{"compound": "CdAgTlSe₂", "space_group": "P3m1, trigonal", "method": "r2SCAN+rVV10", "total magnetic moment per atom [Bohr magnetons per atom]": 0.00}